With r2SCAN+rVV10, we obtain for Co(MeCp)2 adsorbed on hydroxylated α-Al2O3(0001), with 15.3 bridging OH per nm² (coverage 0.73 per nm², intact) a d<sub>min</sub>(H_ads···O_surf), nonbonded of 2.21 Å and a largest Δr(Co–C) upon adsorption of 0.021 Å.

With r2SCAN+rVV10, we obtain for H<sub>2</sub> adsorbed on bare α-quartz SiO<sub>2</sub>(0001) with siloxane-bridge termination (coverage 0.70 per nm², intact) a d<sub>min</sub>(H_ads···O_surf), nonbonded of 2.92 Å and a largest change in H-H bond length on adsorption of 0.002 Å.